{"formula": "barium palladium silicide (Ba6Pd2Si)", "sg": "P-62m", "xc": "PBEsol", "magnetic moment per atom [μB/atom]": 0.0}
{"formula": "Li2Ge3ON4", "sg": "Cm", "xc": "r²SCAN", "calculated bandgap energy [eV]": 2.2}
{"formula": "strontium rhodium boride (SrRh2B2)", "sg": "I4/mmm", "xc": "PBEsol", "minimum eigenvalue of the electron-phonon resistivity tensor ρe-ph at 300 K [μΩ·cm]": 18.26, "ρ_max/ρ_min over crystal directions": 2.42, "ρph(77 K) from Ziman's resistivity formula [μΩ·cm]": 2.41, "temperature coefficient of the phonon-limited resistivity at 300 K [% per K]": 0.43, "Drude relaxation time at 300 K [fs]": 34.8, "plasma frequency (PBEsol) [eV]": 2.49}
{"formula": "cesium cadmium arsenide (CsCdAs)", "sg": "P213", "xc": "PBE", "volume [Å3/atom]": 35}
{"formula": "8H-ZnS", "sg": "P63mc", "xc": "r²SCAN", "hole effective mass in the heaviest direction [m_e]": 1.29, "vertical energy spacing from the valence band edge to the next band below [eV]": 0.00, "smallest vertical gap to the next band up among states near the conduction band edge [eV]": 0.43, "minimum VB1–VB2 splitting over states near the VBM [eV]": 0.00, "mean effective mass m* of the heavier charge carrier [m_e]": 1.13, "⟨m*⟩(heavier carrier)/⟨m*⟩(lighter carrier)": 5.50, "measured": "ZnS (phase not stated): hole mass = 0.59 m_e"}
{"formula": "sodium zirconium technetium hydride (NaZrTcH6)", "sg": "R-3m", "xc": "r²SCAN", "volume [Å3/atom]": 9}
{"formula": "ZnC2N3", "sg": "C2/m", "xc": "r2SCAN+rVV10", "frequency of the lowest-lying optical mode [cm-1]": 41, "maximum zone-center phonon frequency with LO-TO splitting [cm-1]": 2340, "total bandwidth of hyperbolic dispersion [cm-1]": 223, "ω_min of the polar optical modes [cm-1]": 90}
{"formula": "CaSiH", "sg": "R-3m", "xc": "isotropic Eliashberg theory in PBEsol", "superconducting critical temperature Tc from the isotropic Eliashberg equations [K]": 0.0}
{"formula": "Li2YBiS4", "sg": "R-3m", "xc": "PBE, averaged at 300 K", "direction-averaged hole mass [m_e]": 1.236}
{"formula": "Ba2MoO3F4", "sg": "Cc", "xc": "r²SCAN", "ρ [g/cm3]": 5.25, "signed distance to the hull of all other phases (positive above) [meV atom⁻¹]": -28, "energy of cohesion [eV atom⁻¹]": 5.54}
{"formula": "anti-Th3P4-type La4Bi3", "xc": "r2SCAN+rVV10", "volume [Å3/atom]": 34}
{"formula": "LiLuTl2", "sg": "Fm-3m", "xc": "r²SCAN", "K [GPa]": 50, "shear modulus μ [GPa]": 25, "Young modulus [GPa]": 65}